Calculated properties

According to B2GP-PLYP-D3(BJ)//ωB97X-D3(BJ), the gas-phase dissociative ionization e⁻ + NsBu2 → CH3CH2CH(CH3)NC(CH3)CH2CH3 + H⁺ + 2 e⁻ (parent molecule: di-sec-butylaminyl radical) (remark: not checked against measurements) has a thermochemical threshold at 0 K of 14.71 eV. According to r²SCAN on r²SCAN+rVV10 geometries, a C atom (in C2H5Zn; bonded to 2 H, C and Zn) of reacted ZnEt2 (split into C2H5Zn (on O) and C2H5 (on In)) on bare amorphous InGaZnO4 (coverage 0.86 per nm²) (remark: one small patch, and a learned potential made the glass; other products may be lower) has a Bader charge on C in the ground state of -0.31 e, a Bader charge on C in the core-hole state, including the charge of the hole of -1.15 e and an increase in the adsorbate's Bader electron population with the core hole (an overestimate of the charge transfer) of 0.17.